formula	symmetry	method	result
BaNi4P2	R-3m, No. 166	DFT-r2SCAN	per-atom electron population of the occupied Ba(5p) states 6.0; band center ε_5p − EF of occupied Ba states -13.68 eV; per-atom electron population of the occupied Ni(3d) states 8.9; band center ε_3d − EF of occupied Ni states -2.12 eV; per-atom electron population of the occupied P(3p) states 4.1; band center ε_3p − EF of occupied P states -4.57 eV
Ba2Al7Sn	P-4m2	DFT-r2SCAN	per-atom electron population of the occupied Sn(5p) states 2.8; band center ε_5p − EF of occupied Sn states -3.53 eV